Calculated properties

| formula | symmetry | system | method | remark | result |
|---|---|---|---|---|---|
| wurtzite AlN co-doped with Sr (12.5% of cation sites) and Ti (12.5% of cation sites) | - | cell and ions relaxed to zero stress, single Al36Sr6Ti6N48 SQS cell | r²SCAN+rVV10 | - | mean in-plane Born effective charge of N (plane normal to c) -2.70 e; mean transverse (Born) effective charge Z*T of N for displacement and polarization along c -2.81 e |
| alpha-quartz SiO2 | P3_221 | chromium replacing silicon, total spin moment of 1 μB in the +1 charge state and 2 μB in the 0 charge state | HSE06 | such values missed their lab check | E(q = +1, Req of q = 0) − E(q = +1, Req of q = +1) 1.10 eV; HR factor, q = +1, starting at the q = 0 geometry 16; accepting-mode phonon energy ħΩ for charge state +1, along the +1/0 configuration coordinate 56 meV; E(q = 0, Req of q = +1) − E(q = 0, Req of q = 0) 1.17 eV; HR factor, q = 0, starting at the q = +1 geometry 17; accepting-mode phonon energy ħΩ for charge state 0, along the +1/0 configuration coordinate 57 meV |
| reaction Ru(Me-amd)(CO)2* → Ru(Me-amd)(CO)* + CO* on Ru(0001) | - | Me-amd: N,N'-dimethylacetamidinate | rev-vdW-DF2 | - | transition-state Ru–O bond length for the bond being broken 2.88 angstrom; magnitude of the imaginary frequency at the transition state in the rigid-slab approximation 82 cm^-1; net Bader charge of the adsorbate at the transition state -0.65 e; ZPE(TS) − ZPE(reactant state) 0.00 eV |
| Ta4N5 | I4/m | - | rev-vdW-DF2 | - | highest phonon wavenumber, LO-TO splitting not included 711 cm^-1; E_ZPE 0.068 eV atom⁻¹; phonon entropy at 298 K per mole of formula units 185.6 J/(mol K) |
| surface reaction BH2Cl_ads → BH2_ads + Cl_ads on single-crystal W(110) | - | - | rev-vdW-DF2 | not checked against measurements | energy of reaction with all species adsorbed separately -0.81 eV |
| wurtzite AlN with Mg on 8.33% of the cation sites and Hf on 8.33% of the cation sites | - | (0001) film at +1% biaxial strain, one quasi-random Al40Mg4Hf4N48 cell | LDA | not checked against measurements | static dielectric constant perpendicular to c at fixed strain 8.81; ε∥(0) for E ∥ c at fixed strain 11.69 |
| MgO(100) (clean surface) | - | Cl atom (bonded to Mg of the surface; accepting an H bond from O) of reacted HCl (split into Cl (on Mg) and H (on O)), surface coverage 0.71 nm⁻² | r²SCAN+rVV10 | other products may be lower | adsorbate–surface Cl–Mg bond length 2.48 angstrom; H···acceptor distance of the hydrogen bond accepted from O 1.92 angstrom; vertical distance above the highest heavy atom of the adsorbate-free surface 2.5 angstrom |
| HfO2 in the polar orthorhombic Pca2_1 structure with La replacing 6.25% and Gd replacing 6.25% of the cations, charge-balanced by vacancies on 3.12% of the O sites | - | at zero stress, one Hf28La2Gd2O62 SQS realization, spatially uniform switching, roles of polar and spacer layers exchanged | r²SCAN+rVV10 | this method missed its lab check; includes an atom's hop to another site; real films switch at far lower fields | intrinsic coercive field from max. dE/dP along the path, forward switching 13.1 MV/cm; intrinsic Ec from the steepest slope of the path (backward) 8.1 MV/cm |